{"compound": "ScB₃N₄", "space_group": "Amm2", "system": "Ima2 ordering", "method": "LDA", "remark": "doubtful: a label or description may not fit the structure that was computed", "energy relative to the P-43m ordering [meV atom⁻¹]": -183.3}
{"compound": "ordered Hg₀.₇₅Zn₀.₂₅S", "space_group": "P-43m", "system": "P-42m ordering", "method": "Stillinger-Weber (force field)", "energy relative to the P-43m ordering [meV atom⁻¹]": 0.000}
{"compound": "NaAu₃ZrTe₄", "space_group": "P-42m", "method": "r²SCAN", "energy relative to the P-43m ordering [meV atom⁻¹]": 124.6}
{"compound": "HgZn3S4", "space_group": "P-43m", "system": "P-42m order", "method": "Stillinger-Weber (force field)", "energy relative to the P-43m ordering [meV atom⁻¹]": 0.003}